DFT results

Hf3Zr2CN4 [I4/mmm], Ta at the Zr position (TaZr), 1 of 10 replaced
functional: PBEsol
substitution energy: 1.46 eV

NbCoAl5 [P4/mmm], Fe substituting for Co, 1 in 4
functional: r2SCAN+rVV10
substitution energy: 0.70 eV

SrCu2SiS4 [I-42m], Ge at the Si position (GeSi), 1 of 4 replaced
functional: MS1
remark: doubtful: it includes the strain energy of another functional's geometry
substitution energy: 1.01 eV

Ga2S2Te [I41md], Br substituting for Te, 1 in 6
functional: r2SCAN+D3(BJ)
remark: doubtful: it includes the strain energy of another functional's geometry
substitution energy: 0.64 eV

Ga4TeS3 [P3m1], Bi substituting for Te, 1 in 4
functional: HSE06+D3(BJ)
remark: doubtful: it includes the strain energy of another functional's geometry
substitution energy: 1.13 eV

V2NbMoS8 [Imm2], Cd at the vanadium position (Cd_V), 1 of 4 replaced
functional: rVV10
substitution energy: 4.00 eV

Ag6GeSO8 [I41/amd], Mg at the Ag position (MgAg) (4-fold site), 1 of 12 replaced
functional: SevenNet-0+D3(BJ) (machine-learned potential)
substitution energy: -4.10 eV

Ta6MnAl6 [R-3m], Nb at the Ta position (NbTa) (14-fold site), 1 of 24 replaced
functional: PBEsol
remark: not the ground state
substitution energy: -0.18 eV